DFT results

compound, symmetry, functional, result
SrTeS2, C2/c, r2SCAN+rVV10, hole mass (along b) 0.73 m_e; hole mass (at 2° from a) 0.83 m_e; hole mass (at 2° from the normal to the ab plane) 10 m_e
Ac2NiCoO6, R-3, r2SCAN+U, hole mass (in the ab plane) 0.52 m_e; hole mass (along c) 0.50 m_e
francium lanthanum silver sulfide (FrLa2AgS4), Cmcm, r2SCAN+rVV10, hole mass (along a) 0.99 m_e; hole mass (along c) 2.9 m_e; hole mass (along b) 3.1 m_e
Hg2BrF2, P-1, r2SCAN+rVV10, hole mass (at 6° from b) 1.0 m_e; hole mass (at 20° from the normal to the bc plane) 1.7 m_e; hole mass (at 9° from the normal to the ab plane) 4.0 m_e
C4H11NO3S, P21/c, r2SCAN+rVV10, hole mass (at 21° from [101]) 3.5 m_e; hole mass (at 7° from [10−1]) 46 m_e
magnesium cobalt fluoride (MgCoF5), P21/c, r2SCAN+U, hole mass (at 22° from [101]) 11 m_e; hole mass (along [10−1]) 19 m_e; hole mass (along b) 31 m_e
Ba3SrMo4O16, P1, r2SCAN meta-GGA, hole mass (at 15° from a) 3.9 m_e; hole mass (at 12° from [11−1]) 5.2 m_e; hole mass (at 26° from [1−1−1]) 13 m_e
K3Nd3PaS8, R-3m, r2SCAN+rVV10, hole mass (in the ab plane) 32 m_e